DFT results

| crystal | space group | theory | result |
|---|---|---|---|
| triclinic C14H17N3O4 | P-1 | r²SCAN+rVV10 | electron mass (along [111]) 1.3 m_e; electron mass (at 10° from a) 12 m_e |
| monoclinic Ac2CN2Se2 | C2/m | r2SCAN meta-GGA | electron mass (along b) 1.0 m_e; electron mass (at 18° from the normal to the bc plane) 1.2 m_e; electron mass (at 18° from c) 2.2 m_e |
| trigonal Ca6N3I2Br | P-3m1 | r2SCAN meta-GGA | electron mass (in the ab plane) 0.57 m_e; electron mass (along c) 0.69 m_e |
| orthorhombic Li2B2S5 | Cmcm | r2SCAN meta-GGA | electron mass (along a) 2.3 m_e; electron mass (along c) 2.5 m_e; electron mass (along b) 6.2 m_e |
| triclinic C18H12CrN3O2 | P-1 | r²SCAN+rVV10 | electron mass (at 19° from the normal to the ac plane) 4.7 m_e; electron mass (at 11° from c) 11 m_e; electron mass (at 4° from the normal to the bc plane) 34 m_e |
| monoclinic NpCdSr2O6 | P21/c | r2SCAN meta-GGA | electron mass (along b) 6.8 m_e; electron mass (at 3° from a) 7.1 m_e; electron mass (at 3° from the normal to the ab plane) 13 m_e |
| orthorhombic Be3Cs2S4 | Ibam | r2SCAN meta-GGA | electron mass (along b) 0.46 m_e; electron mass (along a) 0.46 m_e; electron mass (along c) 0.56 m_e |
| triclinic V6Cu7O19 | P-1 | r²SCAN+U | electron mass (at 4° from [111]) 8.2 m_e; electron mass (at 21° from [11−1]) 23 m_e |
| K2CaCdBi2 | Ibam | r²SCAN+rVV10 | electron mass (along c) 0.11 m_e; electron mass (along b) 0.16 m_e; electron mass (along a) 0.16 m_e |
| orthorhombic C8H4F3NO3 | Pnma | r²SCAN+rVV10 | electron mass (along b) 2.9 m_e; electron mass (along a) 5.6 m_e; electron mass (along c) 5.7 m_e |
| monoclinic Th2PbK2Te6 | C2/m | r²SCAN+rVV10 | electron mass (at 4° from [101]) 0.82 m_e; electron mass (along b) 1.5 m_e; electron mass (along [10−1]) 2.2 m_e |
| LiLa3GeS7 | P63 | r2SCAN meta-GGA | electron mass (in the ab plane) 1.5 m_e; electron mass (along c) 0.69 m_e |
| TaCl2F2 | Immm | r²SCAN+rVV10 | electron mass (along c) 2.9 m_e; electron mass (along b) 3.9 m_e; electron mass (along a) 7.8 m_e |
| monoclinic PuCe2Rb3S6 | C2/m | r²SCAN+rVV10 | electron mass (at 5° from the normal to the bc plane) 37 m_e; electron mass (along b) 41 m_e |
| LiMnF4 | P21/c | r²SCAN+U | electron mass (at 10° from a) 4.0 m_e; electron mass (at 10° from the normal to the ab plane) 11 m_e; electron mass (along b) 15 m_e |
| hexagonal SrNaI3 | P-6 | r²SCAN+rVV10 | electron mass (in the ab plane) 2.0 m_e; electron mass (along c) 0.36 m_e |